Q: What does rev-vdW-DF2 give for RuF5 adsorbed on Ru/Si-terminated CsCl-type RuSi(110) precovered with 3.1 N(CH3)2 per nm² (surface cell area 0.97 nm²) (remark: an adsorbed state may be short-lived)?
A: The shortest bond from adsorbate Ru to surface Si is 2.31 Å, the shortest bond from adsorbate Ru to surface Ru is 2.77 Å, the shortest bond from adsorbate F to surface Ru is 2.19 Å, the shortest bond from adsorbate F to surface Si is 1.77 Å and the longest Ru-F bond length within the adsorbate is 2.22 Å.